Computed values

A neutral missing Sb atom (v_Sb) (site 1 of 4) in a sheet of Bi2Sb4Te9 (periodic cell with 30 atoms) was studied in r2SCAN meta-GGA (remark: doubtful), where its net spin moment of the cell equals 0.001 μB and its largest spin moment on one atom equals 0.000 μB.
The neutral Ge self-interstitial (Ge_i) in phenacite-type Ge3N4 (periodic cell with 42 atoms) was studied in AM05 (remark: doubtful: the moment doesn't fit the electron count, so bands are partly filled on this k-mesh), where its net spin moment of the cell equals 0.777 μB and its largest spin moment on one atom equals 0.506 μB.
Within DFT (PBEsol), a neutral missing P atom (v_P) in Al4As3P in Pmm2, orthorhombic (periodic cell with 32 atoms) (remark: doubtful: the moment doesn't fit the electron count, so bands are partly filled on this k-mesh) is found to have a net spin moment of the cell of 0.780 μB and a largest spin moment on one atom of 0.059 μB.
N at the S position (N_S) in Cs4S4Sn in P-43m, cubic (on 1 of 16 sublattice sites) was studied in WC, where its net spin moment of the cell equals 1 μB and its largest spin moment on one atom equals 0.816 μB.
Fe at the Cr position (Fe_Cr) in a sheet of ClCrO (on 1 of 8 sublattice sites) was studied in r2SCAN meta-GGA, where its net spin moment of the cell equals 26 μB and its largest spin moment on one atom equals 3.864 μB.
Sc at the Mo position (Sc_Mo) in molybdenite (MoS2) in P63/mmc, hexagonal (doped at 1 in 8, biaxially strained by +0.75% in the (0001) plane) was studied in DFT (PBE) (remark: doubtful), where its net spin moment of the cell equals 0.114 μB and its largest spin moment on one atom equals 0.025 μB.
In substituting for Si (site 2 of 2) in SiC in Cmc21 (under +2% of biaxial strain in the (11-20) plane, 25% In) was studied in PBE+D3(BJ) (remark: doubtful), where its net spin moment of the cell equals 0.206 μB and its largest spin moment on one atom equals 0.171 μB.
Within DFT (PBEsol), a neutral missing Ge atom (v_Ge) (site 3 of 3) in Ge3N8Si3 in Pm, monoclinic (periodic cell with 28 atoms) is found to have a net spin moment of the cell of 3.997 μB.
Within HSE06 hybrid DFT, a neutral missing vanadium atom (Va_V) in MoS2Te2V in P3m1, trigonal (periodic cell with 24 atoms) is found to have a net spin moment of the cell of 1.203 μB and a largest spin moment on one atom of 0.838 μB.
In at the Pd position (In_Pd) in NiPd in R-3m, rhombohedral (dopant: In, 25%) was studied in DFT-LDA (remark: doubtful), where its net spin moment of the cell equals 1.868 μB.
Ge at the B position (Ge_B) (site 2 of 3) in Al2B3GaN6 in P3m1, trigonal (on 1 of 12 sublattice sites) was studied in r2SCAN+rVV10 (remark: doubtful: the moment doesn't fit the electron count, so bands are partly filled on this k-mesh), where its net spin moment of the cell equals 0.520 μB and its largest spin moment on one atom equals 0.056 μB.
Within r2SCAN meta-GGA, H at the O position (H_O) in CaCl2-type O2Ti (12.5% H doping, -1.5% biaxial strain in the (100) plane) is found to have a net spin moment of the cell of 0.996 μB and a largest spin moment on one atom of 0.413 μB.
The neutral P self-interstitial (P_i) in AlAsGaP in R3m, rhombohedral (periodic cell with 28 atoms) was studied in DFT (PBEsol) (remark: doubtful: the moment doesn't fit the electron count, so bands are partly filled on this k-mesh), where its net spin moment of the cell equals 0.778 μB and its largest spin moment on one atom equals 0.110 μB.
Within DFT-LDA, a neutral missing N atom (v_N) (next to 4 B) in AlB3N4 in Amm2, orthorhombic (periodic cell with 48 atoms) is found to have a net spin moment of the cell of 1 μB and a largest spin moment on one atom of 0.432 μB.
Ge at the N position (Ge_N) (next to 1 Si) in N2SiZn in R3m, rhombohedral (-1.2% biaxial strain in the (0001) plane (indexed on the ordered cell), 1 in 14) was studied in DFT (PBEsol), where its net spin moment of the cell equals 1.028 μB and its largest spin moment on one atom equals 0.134 μB.
The neutral N self-interstitial (N_i) in N8Si5Zr in I-4, tetragonal (periodic cell with 28 atoms) was studied in DFT-LDA, where its net spin moment of the cell equals 1 μB and its largest spin moment on one atom equals 0.147 μB.
Within DFT (PBEsol), Hg at the In position (Hg_In) (site 2 of 3) in In3O6Sc in R3, rhombohedral (on 1 of 12 sublattice sites) is found to have a net spin moment of the cell of 0.999 μB and a largest spin moment on one atom of 0.153 μB.
Within DFT (PBE), Fe substituting for Zn (site 3 of 4) in MgZnSSe in P3m1 (25% Fe) is found to have a net spin moment of the cell of 3.938 μB and a largest spin moment on one atom of 3.337 μB.
Within DFT (PBEsol), Si substituting for B (site 1 of 4) in AlBN2 in P3m1 (25% Si) (remark: doubtful) is found to have a net spin moment of the cell of 0.388 μB and a largest spin moment on one atom of 0.046 μB.
Within DFT-LDA, Al substituting for Si (site 2 of 2) in alpha-Si3N4 in P31c (1 in 12) (remark: doubtful) is found to have a net spin moment of the cell of 0.356 μB and a largest spin moment on one atom of 0.068 μB.
Within PBE+D3(BJ), a neutral interstitial F atom (F_i) in hexagonal ILiO3 (periodic cell with 30 atoms) (remark: doubtful) is found to have a net spin moment of the cell of 0.000 μB and a largest spin moment on one atom of 0.000 μB.
Within DFT (PBEsol), Zn at the Ga position (Zn_Ga) in AlGaN2 in P3m1, trigonal (on 1 of 9 sublattice sites) (remark: doubtful: the moment doesn't fit the electron count, so bands are partly filled on this k-mesh) is found to have a net spin moment of the cell of 0.793 μB and a largest spin moment on one atom of 0.058 μB.
I at the Se position (I_Se) in Ga4S3Se in P3m1, trigonal (on 1 of 4 sublattice sites) was studied in revPBE+D3(BJ) (remark: doubtful: the moment doesn't fit the electron count, so bands are partly filled on this k-mesh), where its net spin moment of the cell equals 0.876 μB and its largest spin moment on one atom equals 0.122 μB.
Se at the Cl position (Se_Cl) in ClI3K4 in Pm-3m, cubic (on 1 of 4 sublattice sites) was studied in DFT (PBE), where its net spin moment of the cell equals 1 μB and its largest spin moment on one atom equals 0.490 μB.